DFT results

| Crystal | System | Functional | Remark | Result |
|---|---|---|---|---|
| the gas-phase reaction cyclo[CH(CH3)CH2CH2CH2CH2] → cyclo[CH(CH3)CH2CH2CHCH] + H2 | - | rev-vdW-DF2//PBE0-D3(BJ) | not checked against measurements | reaction enthalpy at 298 K 102.7 kJ/mol |
| aqueous Si-N bond scission in Si(NH₂)₂F-NHSiH₃ (a cluster representing silicon nitride) by HF in the presence of H₃O⁺ | associative reaction path, 1 M etchant as a preformed complex, 3 added explicit waters | ωB97M-V/C-PCM//B3LYP-D4 | this method missed its lab check; the change with temperature is unreliable; probably overstates the barrier, as another protonated group would leave first; ωB97M-V's Si-N barriers are far below those from measured etch rates | log10 of the Eyring rate per bond in s⁻¹ (80 °C, 1 mol/L of preassociated etchant) 7.6 |